First-principles data

[DFT-HSE06] ordered In0.6Ga0.4P0.6Sb0.4 in Cm: V/N = 26.7 Å³ per atom
[DFT-PBEsol] Ti2MnFePt2Ga2 in P-4m2: density of states within about 0.4 eV of the Fermi energy = 0.437 states/eV per atom, DOS spin polarization near EF = 18.88 %, maximum atom-resolved spin moment = 1.362 μ_B